crystal; method; transition-state Ta–Br bond length for the bond being broken [Å]; absolute value of the transition-state imaginary frequency, frozen slab [cm-1]; net QTAIM charge on the adsorbate in the transition state [e]; zero-point energy contribution to the forward activation barrier [eV]
reaction TaBr* → Ta* + Br* on N-terminated ε-TaN(10-11); rev-vdW-DF2; 3.32; 45; 0.33; -0.01